Simulation summary

According to rev-vdW-DF2, the reaction MoCl5* → MoCl4* + Cl* on Mo(110) precovered with 10.7 O per nm² (1.12 nm² cell) (remark: this method missed its lab check on clean surfaces' barriers; it may split as it lands; a ligand has nearly left the adsorbed molecule; the layer has a lower arrangement that the search missed; the layer rearranges into a higher form than its reference, and a lower one may exist; further bonds break past the saddle) has a reverse reaction barrier with respect to separately adsorbed products of 2.34 eV.